DFT results

## SbTaCl8 (space group P2)
PBE+D3(BJ) results
a-axis lattice constant: 6.250 Å
lattice parameter b: 7.450 Å
c: 6.582 Å
theoretical density: 3.372 g/cm³
mean nearest-neighbour distance: 2.368 Å
angle between the a and c axes of the conventional cell: 109.6 °

## ScGaN2 (space group P3m1)
DFT (PBEsol) results
mean atomic volume: 12.8 Å3/atom

## Cs2Sn4Cl5Br5 (space group Cm), +2.4% uniaxial strain along [100], other dimensions held
HSE06@PBE results
computed band-gap energy: 3.87 eV

## chalcopyrite InGaP2 (space group I-42d)
PET-OMAD-S (machine-learned potential) results
mean atomic volume: 22.6 Å3/atom